Relaxed structures from a DFT study of In on Ga's site at the Ga core of the 90° Shockley partial in GaP (F-43m)

They can include metastable forms and reference structures, such as a clean host or a free molecule. Learned potentials proposed many of the starting structures, and made any amorphous part.

The defect in the dipole's cell (Ga287InP288, charge +3, net moment 1 μB), relaxed in r2SCAN:
576
Lattice="18.8726 -18.9398 0.0166 21.1277 18.9398 -0.0294 0 0 15.4207" pbc="T T T"
P 10.561 -9.869 0.015
P 17.277 -9.856 0.007
Ga 19.505 -9.067 0.005
Ga 26.138 -9.064 0.001
P 19.546 -6.704 0.011
P 26.161 -6.713 0.008
Ga 28.377 -5.955 0.025
Ga 8.242 -5.935 0.003
Ga 15.103 -5.906 0.008
Ga 21.774 -5.912 0.007
P 28.44 -3.591 0.018
P 15.226 -3.54 0.012
P 21.898 -3.548 0.007
Ga 17.499 -2.757 0.013
Ga 24.128 -2.753 -0.001
P 17.8 -0.404 0.029
Ga 20.047 0.404 0.001
P 34.082 2.712 -0.003
P 20.331 2.756 0.006
P 13.819 2.882 0.008
Ga 16.018 3.613 0.01
Ga 22.576 3.557 -0.002
P 22.679 5.915 0
P 29.432 5.857 0.029
P 16.076 5.952 0.014
Ga 18.285 6.723 0.003
Ga 24.92 6.688 0.001
Ga 31.678 6.676 -0.006
P 11.672 9.069 -0.005
P 18.296 9.074 0.005
P 24.947 9.053 -0.005
Ga 13.884 9.826 0.031
Ga 27.181 9.831 0.003
Ga 20.506 9.862 -0.007
P 20.46 12.223 -0.014
P 27.146 12.199 -0.016
Ga 16.052 12.949 -0.007
Ga 22.672 13.007 -0.022
Ga 29.417 3.468 0.085
P 13.853 12.168 0.071
Ga 30.661 -2.891 0.224
Ga 13.397 0.582 0.248
P 31.265 -0.599 0.746
Ga 11.147 0.676 1.273
P 33.332 -0.6 1.634
P 10.581 2.893 1.815
P 16.327 -16.172 1.923
Ga 18.538 -15.367 1.924
P 18.429 -13.011 1.927
P 25.041 -12.964 1.916
Ga 13.913 -12.26 1.934
Ga 20.64 -12.216 1.925
P 13.911 -9.873 1.932
P 20.613 -9.86 1.929
P 27.222 -9.854 1.928
Ga 9.44 -9.052 1.944
Ga 16.155 -9.073 1.937
Ga 22.824 -9.063 1.93
Ga 29.442 -9.127 1.934
P 29.432 -6.798 1.94
P 16.198 -6.698 1.946
P 22.858 -6.708 1.932
P 9.453 -6.649 1.927
Ga 11.723 -5.857 1.91
Ga 18.446 -5.915 1.94
Ga 25.074 -5.932 1.931
P 4.77 -3.568 1.939
P 25.167 -3.573 1.926
P 11.843 -3.467 1.93
P 18.573 -3.549 1.949
Ga 33.751 -2.922 1.929
Ga 27.381 -2.821 1.939
Ga 14.161 -2.72 1.949
Ga 20.822 -2.749 1.932
P 27.704 -0.462 1.868
P 6.6 -0.413 1.909
P 21.134 -0.396 1.917
Ga 4.32 0.416 1.904
Ga 23.404 0.405 1.862
Ga 37.758 0.411 1.876
P 4.065 2.774 1.902
P 17.037 2.762 1.942
P 23.696 2.756 1.915
Ga 32.838 3.429 1.926
Ga 25.978 3.516 1.919
Ga 6.22 3.644 1.861
Ga 19.261 3.557 1.937
Ga 12.751 3.719 1.902
P 32.795 5.832 1.914
P 19.358 5.915 1.932
P 26.054 5.889 1.923
P 12.776 6.03 1.931
Ga 14.998 6.738 1.941
Ga 21.581 6.709 1.928
Ga 8.371 6.754 1.889
P 21.608 9.071 1.924
P 28.334 9.052 1.932
Ga 17.196 9.852 1.934
Ga 23.833 9.853 1.921
P 17.151 12.203 1.93
P 23.795 12.219 1.911
Ga 19.348 13.002 1.916
Ga 26.02 13.002 1.913
P 19.232 15.361 1.899
Ga 21.421 16.165 1.891
P 21.122 18.53 1.876
Ga 31.629 -6.05 2.042
Ga 6.994 -2.785 1.959
P 14.577 -0.386 2.025
Ga 16.802 0.406 1.986
Ga 28.31 6.659 1.961
P 14.991 9.073 1.954
P 30.492 2.651 2.064
P 31.587 -3.713 2.173
Ga 29.858 0.364 2.374
P 11.095 -0.313 3.575
P 36.601 -0.415 3.744
Ga 26.597 0.382 3.747
Ga 34.3 0.386 3.705
Ga 21.842 -15.361 3.85
P 8.335 -3.409 3.84
Ga 24.119 -2.765 3.85
Ga 10.704 -2.668 3.825
P 3.296 -0.418 3.834
P 24.387 -0.409 3.825
Ga 1.059 0.407 3.826
Ga 7.231 0.634 3.833
P 34.054 2.734 3.83
P 13.733 2.79 3.828
P 7.318 2.916 3.819
Ga 9.544 3.649 3.76
Ga 22.592 3.555 3.847
Ga 36.3 3.55 3.815
P 22.694 5.919 3.85
P 9.471 5.983 3.814
Ga 24.936 6.702 3.848
P 24.972 9.077 3.844
P 20.454 12.212 3.844
P 27.208 12.266 3.835
Ga 22.665 12.998 3.837
P 22.538 15.361 3.826
Ga 18.123 16.169 3.818
P 19.65 -16.174 3.851
P 15.07 -13.027 3.856
P 21.743 -13.012 3.854
Ga 17.3 -12.229 3.854
Ga 23.938 -12.209 3.852
P 10.56 -9.879 3.868
P 17.279 -9.865 3.859
P 23.909 -9.866 3.857
Ga 12.797 -9.054 3.86
Ga 19.507 -9.074 3.858
Ga 26.116 -9.099 3.853
P 26.118 -6.765 3.859
P 12.826 -6.662 3.855
P 19.549 -6.712 3.862
Ga 28.338 -6.083 3.866
Ga 15.091 -5.889 3.877
Ga 21.773 -5.915 3.859
Ga 8.325 -5.832 3.857
P 28.33 -3.765 3.853
P 21.894 -3.555 3.857
P 34.84 -3.62 3.873
P 15.205 -3.514 3.907
Ga 3.612 -2.786 3.856
Ga 17.491 -2.745 3.884
P 17.811 -0.393 3.931
Ga 13.454 0.427 3.911
Ga 20.077 0.405 3.874
P 27.074 2.711 3.872
P 20.347 2.759 3.859
Ga 15.965 3.557 3.863
P 29.426 5.85 3.915
P 16.047 5.914 3.868
Ga 18.265 6.698 3.859
Ga 31.678 6.663 3.85
Ga 11.679 6.76 3.856
P 11.664 9.088 3.862
P 18.286 9.054 3.858
Ga 13.89 9.811 3.889
Ga 20.497 9.851 3.852
Ga 27.212 9.874 3.852
P 13.869 12.144 3.928
Ga 16.05 12.963 3.864
Ga 29.401 3.461 3.983
Ga 30.444 -2.919 4.103
P 29.875 -0.613 4.645
P 27.8 -0.605 5.513
Ga 10.482 0.639 5.571
Ga 7.041 -2.775 5.75
P 33.422 -0.466 5.681
Ga 37.723 0.402 5.685
P 10.564 2.922 5.741
Ga 8.376 6.755 5.747
P 21.116 18.535 5.712
P 16.306 -16.178 5.774
Ga 18.525 -15.376 5.777
P 18.42 -13.018 5.784
P 25.048 -12.967 5.784
Ga 13.948 -12.225 5.787
Ga 20.633 -12.224 5.784
P 13.93 -9.853 5.783
P 20.607 -9.867 5.787
P 27.225 -9.85 5.779
Ga 9.439 -9.056 5.795
Ga 16.17 -9.067 5.787
Ga 22.817 -9.071 5.784
Ga 29.439 -9.104 5.808
P 29.432 -6.773 5.814
P 9.447 -6.655 5.789
P 16.213 -6.701 5.79
P 22.847 -6.719 5.788
Ga 25.062 -5.956 5.786
Ga 18.457 -5.916 5.791
Ga 11.704 -5.847 5.784
P 4.807 -3.563 5.768
P 18.591 -3.555 5.796
P 25.135 -3.606 5.785
P 11.756 -3.44 5.796
Ga 27.344 -2.912 5.763
Ga 20.835 -2.753 5.79
Ga 33.732 -2.83 5.785
Ga 14.083 -2.684 5.834
P 6.613 -0.403 5.782
P 21.142 -0.4 5.796
Ga 4.335 0.421 5.753
Ga 16.666 0.414 5.843
Ga 23.378 0.416 5.772
P 4.08 2.777 5.756
P 17.022 2.762 5.794
P 23.679 2.765 5.782
Ga 25.946 3.545 5.774
Ga 32.921 3.537 5.798
Ga 6.24 3.638 5.79
Ga 12.802 3.65 5.779
Ga 19.258 3.551 5.783
P 19.359 5.913 5.785
P 26.043 5.91 5.783
P 32.844 5.903 5.775
P 12.768 5.979 5.779
Ga 14.988 6.721 5.799
Ga 21.584 6.705 5.777
Ga 28.296 6.685 5.817
P 14.986 9.06 5.815
P 21.613 9.069 5.777
P 28.328 9.069 5.788
Ga 17.195 9.838 5.785
Ga 23.84 9.852 5.772
P 17.157 12.187 5.781
P 23.805 12.221 5.762
Ga 19.347 13.006 5.769
Ga 26.031 13.006 5.759
P 19.229 15.369 5.752
Ga 21.42 16.171 5.75
Ga 31.638 -6.038 5.867
P 31.605 -3.699 5.949
P 30.687 2.7 5.923
P 14.339 -0.32 5.95
Ga 31.285 0.407 6.226
P 9.799 -0.416 7.512
Ga 10.43 -2.745 7.645
P 24.541 -0.406 7.636
P 36.741 -0.423 7.644
Ga 26.849 0.387 7.584
Ga 34.534 0.372 7.562
P 19.651 -16.174 7.701
Ga 21.847 -15.367 7.705
P 15.076 -13.02 7.715
P 21.752 -13.01 7.707
Ga 17.303 -12.222 7.715
Ga 23.942 -12.182 7.707
P 10.56 -9.869 7.726
P 17.28 -9.859 7.717
P 23.925 -9.837 7.71
Ga 12.801 -9.064 7.71
Ga 19.507 -9.069 7.716
Ga 26.137 -9.059 7.705
P 12.841 -6.679 7.694
P 19.55 -6.707 7.72
P 26.16 -6.71 7.715
Ga 28.377 -5.955 7.734
Ga 8.266 -5.912 7.718
Ga 15.101 -5.906 7.715
Ga 21.776 -5.912 7.717
P 28.439 -3.591 7.728
P 34.831 -3.644 7.699
P 8.185 -3.537 7.71
P 15.225 -3.539 7.716
P 21.904 -3.549 7.717
Ga 3.661 -2.771 7.705
Ga 17.5 -2.755 7.72
Ga 24.132 -2.752 7.708
P 3.347 -0.404 7.707
P 17.802 -0.402 7.727
Ga 1.068 0.406 7.679
Ga 20.05 0.407 7.705
Ga 7.615 0.468 7.721
P 27.111 2.731 7.676
P 34.082 2.712 7.707
P 7.352 2.816 7.685
P 20.333 2.759 7.714
P 13.832 2.899 7.73
Ga 16.03 3.622 7.728
Ga 22.578 3.56 7.708
Ga 36.307 3.56 7.688
Ga 9.5 3.695 7.686
P 22.683 5.92 7.71
P 29.432 5.857 7.74
P 9.471 6.014 7.676
P 16.082 5.96 7.727
Ga 11.688 6.747 7.708
Ga 18.291 6.729 7.715
Ga 24.925 6.696 7.712
Ga 31.677 6.676 7.705
P 11.674 9.074 7.708
P 18.301 9.079 7.716
P 24.956 9.064 7.706
Ga 13.886 9.828 7.744
Ga 27.192 9.847 7.715
Ga 20.511 9.868 7.704
P 20.468 12.229 7.696
P 27.165 12.223 7.696
Ga 16.052 12.95 7.704
Ga 22.681 13.015 7.69
P 22.572 15.38 7.674
Ga 18.12 16.15 7.681
Ga 29.416 3.468 7.796
P 13.854 12.17 7.782
Ga 30.66 -2.891 7.934
Ga 13.4 0.605 7.973
P 31.263 -0.599 8.456
Ga 11.181 0.632 9.076
P 33.33 -0.599 9.344
P 11.779 -3.442 9.517
P 16.329 -16.171 9.632
Ga 18.541 -15.367 9.632
P 18.43 -13.011 9.637
P 25.046 -12.969 9.623
Ga 13.914 -12.264 9.642
Ga 20.642 -12.217 9.635
P 13.914 -9.879 9.637
P 20.615 -9.86 9.639
P 27.219 -9.835 9.632
Ga 16.156 -9.075 9.644
Ga 22.825 -9.062 9.639
Ga 29.443 -9.121 9.647
P 22.859 -6.708 9.642
P 9.452 -6.648 9.642
Ga 18.448 -5.916 9.647
Ga 25.074 -5.931 9.64
Ga 11.712 -5.843 9.596
P 25.168 -3.572 9.637
P 4.822 -3.542 9.643
P 18.581 -3.55 9.65
Ga 33.75 -2.92 9.64
Ga 27.381 -2.82 9.649
Ga 14.134 -2.71 9.629
Ga 20.828 -2.748 9.639
P 27.703 -0.462 9.579
P 21.135 -0.395 9.623
Ga 4.423 0.42 9.643
Ga 23.405 0.406 9.571
Ga 37.763 0.412 9.58
P 4.078 2.771 9.615
P 23.697 2.757 9.624
P 10.574 2.868 9.562
Ga 32.837 3.429 9.636
Ga 25.979 3.518 9.629
Ga 6.234 3.633 9.59
Ga 19.268 3.561 9.648
Ga 12.742 3.71 9.626
P 32.794 5.831 9.624
P 19.364 5.919 9.643
P 26.054 5.891 9.633
P 12.776 6.024 9.649
Ga 21.586 6.715 9.639
Ga 8.364 6.778 9.595
P 21.615 9.078 9.634
P 28.335 9.055 9.643
Ga 17.197 9.853 9.644
Ga 23.841 9.864 9.631
P 17.152 12.204 9.64
P 23.81 12.233 9.622
Ga 19.349 13.004 9.625
Ga 26.037 13.025 9.625
P 19.234 15.363 9.606
Ga 21.424 16.167 9.596
P 21.129 18.531 9.575
Ga 9.44 -9.05 9.657
P 29.433 -6.793 9.651
P 16.2 -6.7 9.65
Ga 7.053 -2.725 9.667
P 6.723 -0.352 9.716
P 14.603 -0.384 9.724
Ga 16.821 0.406 9.688
P 17.047 2.764 9.654
Ga 14.997 6.736 9.654
Ga 28.31 6.662 9.671
P 14.992 9.073 9.666
Ga 31.63 -6.047 9.753
P 30.491 2.651 9.774
P 31.586 -3.711 9.884
Ga 29.857 0.364 10.085
P 11.235 -0.347 11.282
P 36.602 -0.414 11.447
Ga 34.3 0.387 11.413
P 12.828 -6.664 11.538
Ga 3.615 -2.778 11.549
Ga 10.723 -2.678 11.472
P 3.298 -0.413 11.523
P 24.385 -0.409 11.536
Ga 1.064 0.409 11.521
Ga 26.595 0.382 11.458
P 34.054 2.735 11.54
P 13.746 2.782 11.541
P 7.315 2.916 11.536
Ga 36.301 3.551 11.524
Ga 9.502 3.719 11.479
P 9.471 6.037 11.513
P 27.214 12.273 11.548
Ga 22.667 13.001 11.545
P 22.542 15.364 11.526
Ga 18.124 16.17 11.525
P 19.65 -16.172 11.558
Ga 21.843 -15.361 11.556
P 15.07 -13.026 11.566
P 21.744 -13.011 11.562
Ga 17.301 -12.228 11.563
Ga 23.939 -12.208 11.557
P 10.561 -9.879 11.578
P 17.279 -9.863 11.568
P 23.908 -9.864 11.565
Ga 12.799 -9.055 11.557
Ga 19.507 -9.073 11.567
Ga 26.113 -9.093 11.564
P 26.117 -6.76 11.57
P 19.548 -6.711 11.572
Ga 28.338 -6.08 11.577
Ga 15.092 -5.889 11.577
Ga 21.773 -5.915 11.569
Ga 8.33 -5.814 11.573
P 28.329 -3.763 11.564
P 21.893 -3.555 11.568
P 34.841 -3.618 11.582
P 15.211 -3.514 11.58
P 8.344 -3.39 11.569
Ga 24.119 -2.766 11.561
Ga 17.495 -2.744 11.576
P 17.82 -0.393 11.638
Ga 13.505 0.418 11.634
Ga 20.082 0.405 11.583
P 27.073 2.711 11.582
P 20.351 2.76 11.569
Ga 15.968 3.558 11.574
Ga 22.595 3.556 11.557
P 29.426 5.85 11.624
P 16.05 5.914 11.579
P 22.696 5.921 11.56
Ga 18.267 6.699 11.57
Ga 24.937 6.705 11.559
Ga 31.678 6.663 11.56
Ga 11.684 6.773 11.571
P 11.67 9.099 11.574
P 18.287 9.055 11.568
P 24.975 9.08 11.555
Ga 13.894 9.817 11.6
Ga 20.498 9.853 11.561
Ga 27.215 9.88 11.563
P 13.871 12.149 11.638
P 20.456 12.214 11.552
Ga 16.052 12.966 11.574
Ga 7.632 0.613 11.684
Ga 29.401 3.461 11.693
Ga 30.444 -2.918 11.814
P 29.875 -0.612 12.356
Ga 10.059 0.668 13.001
P 27.8 -0.605 13.224
P 11.842 -3.481 13.392
P 33.425 -0.465 13.391
Ga 37.718 0.402 13.389
P 10.53 2.91 13.403
P 21.108 18.535 13.406
P 16.303 -16.178 13.483
Ga 18.523 -15.374 13.484
P 18.419 -13.016 13.493
P 25.042 -12.96 13.492
Ga 13.947 -12.22 13.496
Ga 20.633 -12.222 13.491
P 20.606 -9.865 13.497
P 13.928 -9.846 13.49
P 27.222 -9.839 13.491
Ga 9.439 -9.053 13.505
Ga 16.168 -9.064 13.496
Ga 22.817 -9.071 13.494
Ga 29.439 -9.101 13.518
P 29.432 -6.77 13.524
P 9.452 -6.651 13.499
P 16.209 -6.697 13.498
P 22.846 -6.719 13.499
Ga 25.062 -5.957 13.5
Ga 11.722 -5.866 13.475
Ga 18.454 -5.914 13.5
P 4.774 -3.568 13.467
P 18.582 -3.553 13.502
P 25.133 -3.606 13.498
Ga 27.343 -2.912 13.475
Ga 20.829 -2.753 13.499
Ga 33.734 -2.829 13.495
Ga 6.987 -2.746 13.455
Ga 14.127 -2.694 13.519
P 6.521 -0.395 13.48
P 21.139 -0.4 13.51
Ga 4.302 0.423 13.452
Ga 23.376 0.415 13.484
P 4.067 2.779 13.465
P 17.026 2.758 13.504
P 23.679 2.764 13.494
Ga 19.259 3.549 13.493
Ga 25.946 3.544 13.485
Ga 32.923 3.538 13.508
Ga 6.229 3.645 13.479
Ga 12.762 3.617 13.477
P 19.358 5.911 13.495
P 26.043 5.909 13.494
P 32.845 5.904 13.485
P 12.761 5.958 13.486
Ga 14.978 6.712 13.508
Ga 21.583 6.703 13.488
Ga 28.297 6.684 13.526
Ga 8.369 6.768 13.454
P 14.984 9.054 13.524
P 21.61 9.066 13.486
P 28.329 9.067 13.497
Ga 17.192 9.834 13.495
Ga 23.836 9.848 13.482
P 17.155 12.184 13.491
P 23.798 12.216 13.471
Ga 19.345 13.004 13.477
Ga 26.023 13.003 13.467
P 19.228 15.367 13.458
Ga 21.418 16.17 13.452
Ga 31.639 -6.036 13.577
Ga 16.682 0.41 13.556
P 30.688 2.7 13.633
P 31.606 -3.698 13.659
P 14.373 -0.334 13.667
Ga 31.286 0.407 13.936
P 9.709 -0.272 15.132
P 24.54 -0.407 15.348
Ga 26.848 0.387 15.295
Ga 34.537 0.372 15.273
Ga 9.481 3.688 15.345
P 19.642 -16.174 15.411
Ga 21.836 -15.362 15.408
P 15.074 -13.016 15.426
P 21.748 -13.007 15.418
Ga 17.303 -12.22 15.425
Ga 23.939 -12.179 15.413
P 23.923 -9.835 15.422
Ga 12.801 -9.059 15.422
P 12.841 -6.674 15.409
P 8.055 -3.578 15.412
P 34.833 -3.645 15.409
Ga 3.635 -2.779 15.408
In 10.433 -2.709 15.351
P 3.286 -0.414 15.394
P 36.744 -0.423 15.354
Ga 1.03 0.404 15.385
Ga 7.527 0.48 15.388
P 27.111 2.731 15.387
P 7.323 2.828 15.386
Ga 36.306 3.562 15.399
P 9.463 6.009 15.377
Ga 11.682 6.741 15.407
P 22.553 15.371 15.383
Ga 18.123 16.149 15.391
